1. ScMnNi4 (No. 216): r2SCAN meta-GGA bulk modulus 164 GPa
2. FeRhAl2 (No. 139): r2SCAN meta-GGA bulk modulus 169 GPa
3. Co2PdGa3 (P-3m1): r2SCAN meta-GGA bulk modulus 167 GPa
4. TaMoFe4GaGe (No. 123): r2SCAN meta-GGA bulk modulus 176 GPa
5. Fe21Ga7O40 (No. 2): r2SCAN+U bulk modulus 169 GPa
6. LuFe4B (No. 191): r2SCAN meta-GGA bulk modulus 162 GPa
7. CuFeTeS (No. 156): r2SCAN meta-GGA bulk modulus 64 GPa
8. MnFe (Pnma): DFT (PBEsol) bulk modulus 321 GPa
9. BaFe2O3(OH)2·9H2O (No. 2): r2SCAN+rVV10 bulk modulus 27 GPa
10. Zn2MoO5 (No. 5): r2SCAN meta-GGA bulk modulus 131 GPa
11. Co3MnO4 (No. 31): r2SCAN+U bulk modulus 136 GPa
12. linzhiite (FeSi2): r2SCAN meta-GGA bulk modulus 197 GPa [measured: bulk modulus = 182 GPa (α)]
13. BeMnO2 (No. 92): r2SCAN+U bulk modulus 150 GPa
14. Y2CoNi9 (No. 51): r2SCAN meta-GGA bulk modulus 161 GPa
15. NbGa4 (No. 229): r2SCAN meta-GGA bulk modulus 75 GPa
16. ZrTi2Mo18Se24 (No. 2): r2SCAN meta-GGA bulk modulus 58 GPa